Computed values

Q: What does r2SCAN meta-GGA give for Sm2Co5Ga2 in R-3m, rhombohedral?
A: The E_f is -0.22 eV per atom.

Q: What does r²SCAN+rVV10 give for rhombohedral LaAlO3?
A: The E_f is -3.69 eV per atom.
Experimentally, it has a formation enthalpy of -1801.6 kJ/mol, or -3.7345 eV/atom (perovskite, 298 K).

Task: estimate the r2SCAN meta-GGA result for Co2NiGe2 in Pmma, orthorhombic.
Answer: E_f -0.12 eV per atom

Task: estimate the r²SCAN+rVV10 result for ordered AuIn0.5Ga0.5 in P2_1/m, monoclinic.
Answer: E_f -0.23 eV per atom

Task: estimate the r2SCAN meta-GGA result for Zr3OsO in Cmcm.
Answer: E_f -1.42 eV per atom

Task: estimate the r2SCAN meta-GGA result for MnV2TeO7 in P-1.
Answer: E_f -2.14 eV per atom

Q: What does r²SCAN+rVV10 give for MgXe7I8F56 in C2/m?
A: The E_f is -1.52 eV per atom.

Q: What does r2SCAN meta-GGA give for Ge5Se6 in C2/m, monoclinic?
A: The E_f is -0.15 eV per atom.

Task: estimate the r2SCAN meta-GGA result for Pt2Bi3Sb in P2_1, monoclinic.
Answer: E_f -0.32 eV per atom

Q: What does r²SCAN+rVV10 give for Sn2(BF4)F3 in P2_1/c, monoclinic?
A: The E_f is -2.73 eV per atom.

Task: estimate the r2SCAN meta-GGA result for Pb16Zr12Ti3RuO48 in P1, triclinic.
Answer: E_f -2.57 eV per atom

Task: estimate the rev-vdW-DF2 result for Sb4As2Se3 in P-3m1.
Answer: E_f -0.10 eV per atom

Q: What does r2SCAN meta-GGA give for La4PdCu3 in Pmm2, orthorhombic?
A: The E_f is -0.32 eV per atom.

Task: estimate the r2SCAN meta-GGA result for GaIrO4 in P21/c.
Answer: E_f -1.35 eV per atom

Task: estimate the r²SCAN+rVV10 result for NaSr3NbO6 in R-3c.
Answer: E_f -3.03 eV per atom

Q: What does r2SCAN meta-GGA give for ordered Ga0.25Al0.75P in P-43m, cubic?
A: The E_f is -0.69 eV per atom.

Q: What does DFT (PBEsol) give for VCrC2 in P4/mmm, tetragonal?
A: The E_f is -0.21 eV per atom.

Q: What does HSE06 hybrid DFT give for CaTe2O5 in P21/c?
A: The E_f is -1.63 eV per atom.

Q: What does r2SCAN meta-GGA give for BiSb3Se6 in R3m?
A: The E_f is -0.30 eV per atom.

Q: What does HSE06 hybrid DFT give for Y27GeN26 in Fm-3m, cubic?
A: The E_f is -1.70 eV per atom.

Q: What does r²SCAN+rVV10 give for Ca3Al3N5 in P-1, triclinic?
A: The E_f is -1.46 eV per atom.

Task: estimate the r²SCAN+rVV10 result for Cu2HgO4 in I4_1/a, tetragonal.
Answer: E_f -0.62 eV per atom

Q: What does r2SCAN meta-GGA give for Rb3ReN3 in P21/c?
A: The E_f is -0.42 eV per atom.

Task: estimate the r²SCAN+rVV10 result for Li2NiOF2 in P4/nmm.
Answer: E_f -2.50 eV per atom